Calculated properties

[at 0 K, r2SCAN+rVV10] LiLaSiS4 [Ama2]: maximum clamped Pockels coefficient r^S = 2.86 pm/V, maximum clamped electro-optic figure of merit n³r = 33.9 pm/V, highest ratio of constant-strain n³r to relative permittivity along the field = 3.12 pm/V
[at 0 K, r2SCAN+rVV10] CsGeBr2Cl [Cmc21]: maximum clamped Pockels coefficient r^S = 14.82 pm/V, max. n³r^S = 103.2 pm/V, maximum clamped electro-optic figure of merit n³r/ε (ε along the field) = 8.02 pm/V
[at 0 K, r2SCAN+rVV10] Na3VSeS3 [Cmc21]: maximum clamped Pockels coefficient r^S = 10.44 pm/V, max. n³r^S = 139.2 pm/V, maximum clamped electro-optic figure of merit n³r/ε (ε along the field) = 11.68 pm/V
[at 0 K, r2SCAN+rVV10] CaAgBr₃ [R3c]: maximum clamped Pockels coefficient r^S = 1.92 pm/V, max. n³r^S = 13.5 pm/V, maximum clamped electro-optic figure of merit n³r/ε (ε along the field) = 1.61 pm/V
[at 0 K, r2SCAN] Na2Ta2O5F2 [Cm]: maximum clamped Pockels coefficient r^S = 16.69 pm/V, maximum clamped electro-optic figure of merit n³r = 130.6 pm/V, highest ratio of constant-strain n³r to relative permittivity along the field = 2.70 pm/V
[at 0 K, the Pockels tensor] K3AlO3 [C2/m]: maximum clamped Pockels coefficient r^S = 0.00 pm/V, maximum clamped electro-optic figure of merit n³r/ε (ε along the field) = 0.00 pm/V, max. n³r^S = 0.00 pm/V
[at 0 K, r2SCAN+rVV10] barium iodide [Pmn2₁]: maximum clamped Pockels coefficient r^S = 4.39 pm/V, maximum clamped electro-optic figure of merit n³r = 28.5 pm/V, highest ratio of constant-strain n³r to relative permittivity along the field = 4.33 pm/V
[at 0 K, LDA] Cs₂ZnSiO₄ [I-4]: maximum clamped Pockels coefficient r^S = 2.62 pm/V, max. n³r^S = 16.7 pm/V, highest ratio of constant-strain n³r to relative permittivity along the field = 1.27 pm/V
[at 0 K, the Pockels tensor] CsGaSbBr₇ [P2₁/m]: maximum clamped Pockels coefficient r^S = 0.00 pm/V, maximum clamped electro-optic figure of merit n³r/ε (ε along the field) = 0.00 pm/V, max. n³r^S = 0.00 pm/V